First-principles data

Crystal	System	Functional	Remark	Stable charge state throughout the Si band gap [e]
B on the Si site near the interface of Si$_4$O$_5$N$_2$ on Si(001)	3.5 Å into the Si from interface 1	DFT (r2SCAN)	one site in one model; shallow levels aren't counted	-1
Ge on Si's site near the interface of HfO2/SiO2 on Si(001)	0.2 Å into the amorphous HfO2 from interface 2, the first interface of SiO2 with HfO2, at a site bonded to 4 O	HISS	one site in one model; shallow levels aren't counted	0.00
N dangling bond (backed by three Si) with S in place of the N near the interface of Si3N4 on Si(111)	5.1 Å into the amorphous Si3N4 from interface 1	HISS	one site in one model; shallow levels aren't counted	0.00
B on Si's site near the interface of SiO2 on Si(001) (model 3)	1.5 Å into the amorphous SiO2 from interface 2, at a site bonded to 4 O	HISS	one site in one model; shallow levels aren't counted	-1